Computed values

Calculations on AgCu5Sn2 (space group Pm) (+3% biaxial strain in the (100) plane) with DFT-PBEsol yield a cell volume per atom of 15 Å3/atom.
With DFT-PBE, we obtain for CdSiNSb (space group P3m1, No. 156) a unit-cell edge length a of 3.913 Å, a unit-cell parameter c of 6.565 Å, a crystallographic density Dx of 5.271 g/cm^3, a nearest-neighbor distance averaged over all atoms of 2.093 Å, a shortest center-to-vertex distance in the Si coordination polyhedron of 1.711 Å and a longest Si bond length in the first coordination shell of 1.711 Å.